{"compound": "Sr2TeBr2", "space_group": "R-3m", "method": "rVV10", "mean electron effective mass [m_e]": 0.56}